When the etch step (*Si)2(*SiI)SiI + I2(g) → (*Si)(*SiI)SiI2 + *SiI (I2 breaking the Si-Si back bond) on Si(100)-(2×1):I with one I per dimer atom (periodic slab with a lateral area of 1.18 nm²) is calculated with HSE06-D3(BJ)//r2SCAN+rVV10 (remark: includes the strain of a crowded layer; its k-points omit Γ, so the gap may be too wide), the calculated E_gap (thin slab, incl. surface states, before reaction) is 1.85 eV, the slab valence band maximum (VBM) including surface states, relative to vacuum, before reaction is -5.86 eV and the slab conduction band minimum (CBM) including surface states, relative to vacuum, before reaction is -4.02 eV.
When the etch step (*O)Si(OH)3 + H2O(g) → *OH + Si(OH)4(g) (H2O breaking the last Si-O back bond; once the site has reacted with 1 H2O) on SiO2(0001) (α-quartz, 9.7 geminal SiOH/nm²) (periodic slab with a lateral area of 1.44 nm²) is calculated with HSE06-D3(BJ)//r2SCAN+rVV10, the calculated E_gap (thin slab, incl. surface states, before reaction) is 7.48 eV, the slab valence band maximum (VBM) including surface states, relative to vacuum, before reaction is -8.87 eV, the slab conduction band minimum (CBM) including surface states, relative to vacuum, before reaction is -1.39 eV, the calculated electronic gap of the thin product slab (surface states included, no gas-phase products present) is 7.28 eV, the E_HOMO of the reacted slab (E_vac = 0, any gas product removed) is -8.75 eV and the lowest unoccupied orbital energy ε_LUMO of the slab relative to E_vac (post-step, any volatile product removed) is -1.48 eV.